We ran GGA-PBEsol on BeCd5Te6 (R3, #146) and found that its lowest optical phonon at the zone centre (negative if imaginary) is 30.13 cm⁻¹.
We ran MACE-MPA-0 (machine-learned potential) on NiAs-type ScTe (P63/mmc) (-1% biaxial strain in the (11-20) plane) and found that its lowest optical phonon at the zone centre (negative if imaginary) is 113.6 cm⁻¹.
When YNiCu (P-6m2) is calculated with HISS, the lowest optical phonon at the zone centre (negative if imaginary) is 113.1 cm⁻¹.
We ran PET-OMAD-S (machine-learned potential) on AlAgCu4 (F-43m, #216) and found that its lowest optical phonon at the zone centre (negative if imaginary) is 36.85 cm⁻¹.
We ran GGA-PBEsol on CrMn2Si (Fm-3m, #225) and found that its lowest optical phonon at the zone centre (negative if imaginary) is 177.7 cm⁻¹.
We ran PET-MAD-S 1.6 (machine-learned potential) on CaThF6 (Fm-3m, #225) and found that its lowest optical phonon at the zone centre (negative if imaginary) is -40.80 cm⁻¹.
We ran GGA-PBEsol on BaZnOSe (P3m1) (on the lattice of BaZnOTe) and found that its lowest optical phonon at the zone centre (negative if imaginary) is 63.69 cm⁻¹.
When AgCNS (Pnnm) (+1.5% biaxial strain in the (001) plane, other dimensions held) is calculated with HSE, the lowest optical phonon at the zone centre (negative if imaginary) is 17.73 cm⁻¹.